Formula, System, Functional, Remark, Result
reaction SiH2Cl2* → SiHCl2* + H* on Si-terminated IrSi(011) (axes b < a < c) precovered with 2.5 CH2CHCH2 per nm², periodic surface cell of 1.57 square nanometres, r²SCAN+rVV10//rev-vdW-DF2, not checked against measurements, reaction energy with each species adsorbed separately -1.81 eV
bare rutile TiO2(110), "N atom (in C6H18HfN3; bonded to 2 C and Hf) of reacted Hf(NMe2)4 (split into C6H18HfN3 (on O and Ti) and C2H6N (on Ti)), coverage 0.87 per nm²", PBEsol ΔSCF on r²SCAN+rVV10 geometries, "its lab check passed, but had no case like this; other products may be lower", "N 1s BE (vs. E_vac of the adsorbate-free surface, one-point calibration to experiment) 403.91 eV"
reaction Ta(NH2)(Cp)* + H* → Ta(NH2)* + CpH* on N-terminated ε-TaN(10-11), -, r²SCAN+rVV10//rev-vdW-DF2, this method puts whole depositions too far uphill, reaction energy with each species adsorbed separately 1.34 eV
aqueous cleavage of the Si-Si bond of Si(NH2)3-SiH3 (a cluster model of silicon-rich nitride) by F⁻, "explicit solvation by 3 further H2O, 1 mol dm⁻³ etchant, by an associative mechanism", ωB97M-V/SMD//B3LYP-D4, this method missed its lab check, electronic energy of the product complex relative to the isolated reactants -138.8 kJ/mol
a-Al2O3 with OH coverage of 7.2 nm⁻², "F atom (in a molecule with no bond to the surface; bonded to C; one of 8 alike) of intact adsorbed octafluorocyclobutane, adsorbed at an areal density of 0.90/nm²", r²SCAN ΔSCF on r²SCAN+rVV10 geometries, "its lab check passed, but had no case like this; one small patch, and a learned potential made the glass; the surface is metastable, as it has a lower form; a bond of the surface opens", "F 1s BE (vs. E_vac of the adsorbate-free surface, one-point calibration to experiment) 693.40 eV"
amorphous Ga-Zn oxide (Ga:Zn = 1:2), "O atom (neighbours Ga at 1.93 Å (which has 3 O), Zn at 1.94 Å (4 O), Zn at 1.99 Å (4 O), Zn at 2.04 Å (3 O); 2.41 Å from the defect) at an O vacancy holding two H (charge 0; as two H on metals; the missing O was bonded to 1 Ga and 3 Zn; nearest metals Ga at 1.7 Å, Zn at 2.2 Å, Zn at 2.4 Å, Zn at 2.5 Å and Zn at 3.3 Å)", LAK on r²SCAN geometries, such values missed their lab check; a learned potential made the glass; includes a lasting rearrangement of the glass, C_Q (e²qQ/h) of ¹⁷O -2.32 MHz; η (EFG) 0.34
N_O defect near the interface between amorphous Al2O3 and the amorphous InGaZnO4 beneath it, "at a depth of 6.6 Å in amorphous InGaZnO4 from interface 2, with 2 Ga, 1 In and 1 Zn nearest neighbors", TASK, one site in one model; a metastable level in HSE06; the glass itself may hold the carrier; includes a wider rearrangement of the stack; the same calculation in HSE06 missed its lab check, "ε(0/-1) − E_VBM, a-InGaZnO4 0.52 eV"
reaction AlF2I* → AlFI* + F* on Al-terminated D023-ZrAl3(110), -, optB88-vdW//rev-vdW-DF2, this method puts whole depositions too far uphill, reaction energy with each species adsorbed separately 0.28 eV
amorphous MgSiO3, "one N2 molecule, at one cell's lowest site, centred 2.36 Å from the nearest atom of the undisturbed glass, closest contact N to Mg 2.30 Å, at rest", r²SCAN+rVV10, a learned potential made the glass, sum of the net Bader charges of the molecule's atoms -0.09 e; molecular bond length 1.111 angstrom; displacement of the most displaced atom of the amorphous host 0.28 angstrom; energy cost of deforming the glass 0.31 eV
(0001) face of beta-Si3N4 covered with 6.0 OH and 6.0 NH per nm², "ordered monolayer of the silanetriol C12H28O3Si (O-H* + R-Si(OH)3 → O-Si(OH)2R* + H2O, R = dodecyl), molecular coverage 4 nm⁻², 2 per periodic cell", optB88-vdW on rev-vdW-DF2 geometries, "not checked against measurements; the silanes aren't cross-linked; the uncoated surface has a lower, rebuilt form", energy of reaction per attached molecule starting from the unfunctionalised substrate and the gas (negative if downhill) -1.76 eV
Ir(111) with fcc-site O at one-quarter-monolayer coverage in a (2×2) arrangement, "band of the wag of CH2 bonded to two C (2 modes per cell) at the reacting site after the step Ru(EtCp)2 → C14H17Ru* + H* (Ru(EtCp)2 dissociates at a C-H bond of an ethyl's CH3), slab model with a cell area of 1.0 nm²", r²SCAN+rVV10, the product may have lower forms, weight of the assigned motion in the band 51 %
4H-silicon carbide, "O–Si defect pair (O_C–Si_C), lowest-energy structure taken separately for each charge", DFT (r2SCAN), not checked against measurements, minimum principal component of the elastic dipole tensor for q = 0 (positive = expansive) 8.7 eV; median of the three elastic dipole tensor eigenvalues for the defect with charge 0 (positive when the crystal tends to expand) 24.8 eV; largest eigenvalue of the defect force-dipole tensor at charge 0 (positive when the defect expands the lattice) 39.9 eV
amorphous In-Ga oxide (In:Ga = 1:5), "O atom (bonded to 3 Ga at 1.83 to 2.00 Å), defect-free, quenched sample 5", r²SCAN with semicore states, such values missed their lab check; a learned potential made the glass, C_Q (e²qQ/h) of ¹⁷O 5.12 MHz
silicon-rich amorphous SiN:H containing 13 at.% hydrogen (modeled as Si52N56H16), "reaction Si-H + NH3 → Si-NH2 + H2 of one molecule with one Si-H bond, one 1.49 Å bond chosen as representative, whose attacked Si has 1 H, 2 N and 1 Si neighbours and whose leaving H has 1 Si", r²SCAN+rVV10, the glass is a bond-switching model, "zero-point energy correction to the pre-reaction complex energy (relative to the free gas and the empty glass) 0.15 eV; ZPE correction to the reaction energy (relative to the free gas and the empty glass, by-product removed to the gas phase) -0.15 eV"
clean InN(0001)-2×2 with In adatoms, "neutral B atom on In's site, 1.30 nm² cell", r²SCAN+rVV10, its electronic state is in doubt, average bond length between B in the third atomic layer and its host neighbors 1.66 angstrom
Ga2O3 (amorphous), "Ga atom (bonded to 5 O and 1 H; to 4 O without the defect; 1.80 Å from the defect) at interstitial H (charge -1; as H on metal; nearest metals Ga at 1.7 Å, Ga at 1.8 Å, Ga at 2.6 Å, Ga at 2.9 Å and Ga at 3.2 Å)", LAK on r²SCAN geometries, such values missed their lab check; a learned potential made the glass; usually not the lowest form at this charge, ⁷¹Ga NMR quadrupolar coupling parameter C_Q -11.3 MHz